DFT results

| Compound | Case | Functional | Remark | Result |
|---|---|---|---|---|
| Fm-3m Rh2P(111) on P63/mmc CaIn2P2(0001) | - | r²SCAN+rVV10 with HSE06 band edges | this method failed a lab check: a barrier's change between two metals on one substrate | n-type Schottky barrier height 0.79 eV; p-type Schottky barrier height 0.35 eV |
| CuBSe2(110) covered by CuInTe2(110) | - | r²SCAN+rVV10 with HSE06 band edges | - | valence-band offset (film minus the substrate) 0.79 eV; conduction-band offset (film minus the substrate) -0.72 eV |
| Ta2Si/Si(111), with Ga segregation | - | r2SCAN | - | interfacial energy 1.38 J m⁻² |
| Al/Si junction, Al(001) on Si(001), with substitutional N on the Si site at the interface | 1.69×10¹⁴ per cm² | HSE06 | another sort of site lies lower; a lone dopant may differ; an idealized interface; the same calculation in r2SCAN failed its lab check | electron Schottky barrier height 0.60 eV; barrier height for hole injection from the contact 0.55 eV |
| IrSn/AlGaSb2(001) | - | r²SCAN with HSE06 band edges | this method failed its lab check | n-type Schottky barrier height 0.42 eV; p-type Schottky barrier height 0.43 eV |
| In0.0625Al0.6875Ga0.25N/Al0.3125Ga0.6875N on GaN(0001) | - | HSE06 with spin–orbit coupling | - | conduction-band offset (second layer minus the first layer) -0.256 eV; computed bandgap of the first layer 4.213 eV; computed bandgap of the second layer 3.795 eV |
| Sr2SnS4(100) covered by cubic CdSe(110) | - | r²SCAN+rVV10 with HSE06 band edges | - | valence-band offset (film minus the substrate) 0.88 eV; conduction-band offset (film minus the substrate) -1.32 eV |
| tetragonal GeO2(100) covered by RbH(100) | - | r²SCAN+rVV10 with HSE06 band edges | - | valence-band offset (film minus the substrate) 3.65 eV; conduction-band offset (film minus the substrate) 3.80 eV |